{"compound": "α-cristobalite SiO2(101) with 4.9 single silanols per nm²", "system": "etch step (*NH)2(*O)SiF + HF(g) → (*NH)2SiF2 + *OH (HF breaking the Si-O back bond; NH in place of two of the site's O neighbours), 1.63 nm² cell", "method": "HSE06-D3(BJ)//r2SCAN+rVV10 with a ωB97M-V cluster correction", "remark": "not checked against measurements", "E_ads = E(surface + reactant) − E(surface) − E(reactant) [eV]": -0.63, "reaction energy from separated reactants to product [eV]": -0.08}
{"compound": "NiAl", "space_group": "Pm-3m, cubic", "system": "suspended (100)-oriented film, 3 nm in thickness,, 21 atomic layers, Al-terminated on both sides, T = 300 K, transport along [010]", "method": "r²SCAN", "remark": "not checked against measurements", "width-normalized ballistic conductance at ΔEF = -0.2 eV [G₀/nm]": 38.7, "width-normalized ballistic conductance at ΔEF = -0.1 eV [G₀/nm]": 38.4, "width-normalized ballistic conductance at ΔEF = +0.1 eV [G₀/nm]": 38.3, "width-normalized ballistic conductance at ΔEF = +0.2 eV [G₀/nm]": 37.9}
{"compound": "Pd–I pair (neutral atoms, isolated)", "system": "energy: CM frame, scattering: classical, potential: repulsive part, state: lowest found", "method": "scalar-relativistic PBE0", "remark": "not checked against measurements", "momentum-transfer cross section at 100 eV [Å²]": 5.34, "momentum-transfer cross section at 300 eV [Å²]": 3.54, "momentum-transfer cross section at 1000 eV [Å²]": 2.00, "momentum-transfer cross section at 3000 eV [Å²]": 1.09}
{"compound": "gas-phase reaction IrCp(CO)(SMe2) → IrCp(SMe2) + CO", "method": "ωB97M-V//PBE0-D3(BJ)", "remark": "not checked against measurements; a ground state's spin is unsure", "bond dissociation energy at 298 K (as an enthalpy) [kJ/mol]": 274.0, "reaction Gibbs free energy at 298 K and 1 bar [kJ/mol]": 222, "reaction Gibbs free energy at 500 K and 1 bar [kJ/mol]": 187, "reaction Gibbs free energy at 700 K and 1 bar [kJ/mol]": 152}
{"compound": "TlCu4S3", "space_group": "P4/mmm", "system": "r2SCAN structure", "method": "r2SCAN+SOC + Boltzmann transport with a constant relaxation time", "remark": "the same calculation in r2SCAN missed its lab check on Hall coefficients for a constant mean free path; so anisotropic that a polycrystal's value can lie far from the mean", "ordinary RH (B ∥ a, B → 0, 295 K) [×10⁻¹⁰ m³/C]": 2.41, "ordinary Hall resistivity per unit field ρH/B at 295 K for weak B along c (negative for electron-like conduction) [×10⁻¹⁰ m³/C]": 4.66, "ordinary ⟨RH⟩ (295 K, B → 0, orientation average) [×10⁻¹⁰ m³/C]": 3.16}
{"compound": "rutile TiO2 with 2 Gd for Ti and 1 O vacancy in 8 formula units", "system": "lowest arrangement found, stress-free, space group Imm2, the ideal rutile cell's axes a ≤ b, single domain at 0 K and fixed strain", "method": "GGA-PBEsol", "remark": "the same calculation in r2SCAN+rVV10 missed its lab check; its symmetry isn't settled; undoped rutile TiO2 comes out much too soft", "Tr(ε_static)/3": 38.8, "static relative permittivity along the a axis": 31.8, "static permittivity in the b direction": 31.8, "static permittivity parallel to the c axis": 52.9}
{"compound": "gas-phase dissociation nBuNH2 → CH3CH2CH2CH2NH + H", "system": "parent molecule: butylamine", "method": "PBE0-D3(BJ)//ωB97X-D3(BJ)", "remark": "not checked against measurements", "bond dissociation energy at 0 K [eV]": 4.04}
{"compound": "Si3N4 (amorphous, 4.3 NH2 + 4.3 NH per nm²)", "system": "I atom (bonded to Si of the surface; accepting an H bond from N) of reacted HfI4 (split into HfI3 (on N) and I (on Si)), adsorbed at a surface density of 0.86 × 10¹⁴ per cm²", "method": "r2SCAN ΔSCF on r2SCAN+rVV10 geometries", "remark": "its lab check passed, but had no case like this; one small patch, and a learned potential made the glass; the surface is metastable, as it has a lower form; other products may be lower", "I 3d5/2 XPS binding energy referred to the vacuum level of the surface before adsorption and calibrated to a single measured peak [eV]": 623.59}
{"compound": "tetragonal (P42/nmc) ZrO2 with Mg on 3.12% of the cation sites and compensating vacancies on 1.56% of the O sites", "system": "clamped to the polar phase's (111) plane at +3% biaxial strain, in its own lowest orientation, one quasi-random Zr31MgO63 cell", "method": "r2SCAN+rVV10", "remark": "not checked against measurements; the tetragonal cell is distorted, and is tetragonal only on average", "one third of the trace of the optical dielectric tensor": 4.94}
{"compound": "Cl⁻ production by DEA to gas-phase BF2Cl with BF2 as the neutral fragment", "method": "PBE0-D3(BJ)//ωB97X-D3(BJ)", "remark": "not checked against measurements", "thermochemical threshold at 0 K [eV]": 1.64}
{"compound": "KCu4Sb2", "space_group": "R-3m, rhombohedral", "system": "geometry optimized at the r²SCAN level", "method": "LAK", "ρ₀λ product along a (constant mean free path approximation) [×10⁻¹⁶ Ω m²]": 15.4, "resistivity–mean free path product for transport along c, constant-λ approximation [×10⁻¹⁶ Ω m²]": 3490, "ρλ (constant λ, from direction-averaged σ) [×10⁻¹⁶ Ω m²]": 23.1}
{"compound": "C-alloyed SrTiO3 perovskite with 1 C on the Ti sublattice per 4 formula units", "system": "unstressed P1 phase", "method": "r2SCAN+rVV10", "remark": "not checked against measurements", "avg. bond distance for Sr [Å]": 2.697, "length of the shortest bond to any strontium atom [Å]": 2.447, "effective number of neighbours coordinating strontium": 10.0, "maximum atomic displacement of Sr relative to its ideal position [Å]": 0.46, "avg. bond distance for C [Å]": 1.289, "length of the shortest bond to any carbon atom [Å]": 1.285}